* Nd2MnN3 (Immm), neutral N-site vacancy (V_N), nitrogen-rich environment: r2SCAN formation energy 0.5 eV
* FeTeSe (P213), neutral Se vacancy, Se-rich: r2SCAN formation energy 1.6 eV
* ScAsS (Pnma), neutral As-site vacancy (V_As), arsenic-rich environment: r²SCAN+rVV10 formation energy 0.6 eV
* LiAlTe2 (I-42d), neutral Al vacancy, Al-rich: r2SCAN formation energy 3.8 eV